PBEsol run on NaMnP in P4/nmm, point defect S_P, dopant: S, 25% finished: density of states within about 0.4 eV of the Fermi energy = 0.609 states/eV per atom, spin polarization P close to the Fermi level = -8.45 %, net magnetic moment of the simulation cell (spin only) = 6.331 μB, largest single-site spin moment (m_max) = 1.562 μB